Calculated properties

unmodified copper (111), ordered monolayer of the phosphonic acid C2H7O3P (R-PO(OH)2 → RPO3H* + ½ H2, R = ethyl), areal density 5.21 nm⁻², 2-molecule supercell | rev-vdW-DF2 | mean molecule–substrate bond count 2.5 per molecule